compound; space group; system; functional; distance from the Sr atom to its nearest neighbour, Se (charge 0) [Å]; displacement of the Sr atom from the lattice site (charge 0) [Å]
cubic ordered Mg₀.₁₂₅Zn₀.₈₇₅Se; F4̄3m, #216; Sr on the Mg site, alloy with ordered site occupancies; DFT-r2SCAN; 2.85; 0.04